Pt₆PbSb (space group #123), -1.5% strain applied along the [110] axis / RPBE / volume per atom 18 Å3/atom
ordered FeS₀.₅Se₀.₅ (space group #11) / GGA-PBE / volume per atom 15 Å3/atom
LiMg₆GaO₈ (space group #123), +1% strain applied along the [110] axis / GGA-PBE (remark: doubtful) / hole eff. mass (directional harmonic avg.) 1.436 mₑ
ordered InTe₀.₂₅Se₀.₂₅S₀.₅ (space group #156) / PBE+D3(BJ) (remark: doubtful: the gap is so narrow that the bands may be inverted) / hole eff. mass (directional harmonic avg.) 0.252 mₑ